Zr4Fe2Pt2Bi3Sb in C2 / r²SCAN+rVV10 / volume 20.9 Å³ per atom
NaBHfO4 in I-4 / HSE06 hybrid DFT / mean electron effective mass 0.58 electron masses
CuAlSnSe4 in I-4, -2% biaxial strain in the (001) plane / PET-OMAD-S (machine-learned potential) / lowest optical phonon at the zone centre (negative if imaginary) 58.82 cm⁻¹
ScAuCu in P4/mmm / LDA (VWN) / density of states within about 0.4 eV of the Fermi level 0.370 states/eV per atom
VNi5 in Cmmm / MGGAC / theoretical band gap 0.00 eV
H2InI5 in P1 / MACE-MPA-0+D3(BJ) (machine-learned potential) / bulk modulus 6 GPa
La2CaTiO6 in R-3, on the lattice of La2PbTiO6 / HSE06 hybrid DFT / mean distance to the nearest neighbour 2.132 Å / mean distance from the Ca site to its 6 nearest neighbours 2.412 Å
Na2Ga2O2SSe in Pm / r2SCAN meta-GGA / theoretical band gap 2.94 eV